DFT results

Calculations on Ruddlesden-Popper Ba2ZrO4 (I4/mmm, #139) (biaxial ε∥ = -4.5%, (001) plane) with rigid-ion Morse (force field) yield a minimum optical phonon frequency ω_min at the Γ point (imaginary modes negative) of 87.74 cm-1. Calculations on Hf6PtAl2 (P-62m, #189) (biaxial ε∥ = -3%, (11-20) plane) with PBEsol yield a minimum optical phonon frequency ω_min at the Γ point (imaginary modes negative) of 78.64 cm-1. With PBEsol, we obtain for MgCaNi2P2 (P-3m1, #164) a mean density of states in a window of roughly ±0.2 eV centred on EF of 0.433 states/eV per atom, a Hill-averaged shear modulus GH of 60.08 GPa, an E_VRH of 151.1 GPa, an elastic stiffness constant C11 of 228.9 GPa, an elastic stiffness constant C12 of 65.46 GPa and an elastic stiffness constant C13 of 64.27 GPa. With PET-OMAD-S (machine-learned potential), we obtain for ordered Ge0.75Sn0.25 (P3m1, #156) a cell volume per atom of 25.6 Å^3/atom. Calculations on BSiGeP (Cc, #9) with WC yield a formation enthalpy of -0.09 eV/atom. With PBEsol+D3(BJ), we obtain for Zn2Al2Se5 (P-3m1, #164) a calculated band-gap energy of 0.28 eV. Calculations on BaAu2Sn2 (I4/mmm, #139) with SCAN yield a mean density of states in a window of roughly ±0.2 eV centred on EF of 0.422 states/eV per atom. Calculations on MgAg2SiSe4 (I-4, #82) with HISS (remark: without LO-TO splitting) yield a highest-frequency Γ mode without LO–TO splitting of 423 cm-1.